Computed values

crystal	space group	case	method	remark	result
Mn3Sn	P63/mmc	-	PBEsol	-	unit-cell edge length a 5.369 angstrom; unit cell dimension c 4.255 angstrom; density 8.866 g/cm3; average nearest-neighbor distance ⟨dNN⟩ 2.501 angstrom; smallest interatomic separation 2.439 angstrom
Nb3W	R-3m	neutral Nb monovacancy (V_Nb), supercell of 32 atoms, under niobium-rich conditions	r2SCAN+SOC	doubtful: it includes the strain energy of another functional's geometry	defect formation enthalpy ΔHf 3.08 eV
RhY3Zn2	P4/mmm	neutral Zn-on-Y antisite (Zn_Y) (14-fold site), supercell size: 24 atoms, reference: pure elements	LDA	doubtful: it includes the strain energy of another functional's geometry	defect formation enthalpy ΔHf 1.58 eV
Cs2RbNbOF5	I4mm	(100) surface, 13.3 Å film	HSE06	-	computed energy band gap 0.00 eV